First-principles data

HSE predicts that the (11-20) surface of BaSrPt (space group P3m1) (4.4 Å film) (remark: doubtful: it includes the strain energy of another functional's geometry) has a surface energy per unit area of 0.49 J/m².
PET-OMat-S (machine-learned potential) predicts that the (11-20) surface of Mn3N (space group P-6m2) (5.1 Å film) has a surface energy per unit area of 2.78 J/m².
GGA-PBEsol predicts that the (10-11) RhPt2Sn4 surface (space group #166) (10.9-Å-thick slab) has a surface energy per unit area of 0.97 J/m².
DFT-LDA gives the (110) CoGaGe surface (space group #216) (7.9-Å-thick slab) (remark: doubtful: it includes the strain energy of another functional's geometry) a surface energy per unit area of 1.47 J/m².